DFT results

a single H₂ molecule on freestanding graphene with a pore formed by removing one six-carbon ring and substituting O for the 6 edge atoms was studied in transition-state theory on HSE06-D3(BJ) on r2SCAN+rVV10 geometries (remark: not checked against measurements; rough, by a factor of ten or more; no tunnelling), where its decadic logarithm of the sheet penetration rate (s⁻¹ per opening, from free gas at 1 bar, 25 °C) equals 6.9 and its decadic logarithm of the sheet penetration rate (s⁻¹ per opening, from free gas at 1 bar, 400 °C) equals 7.6.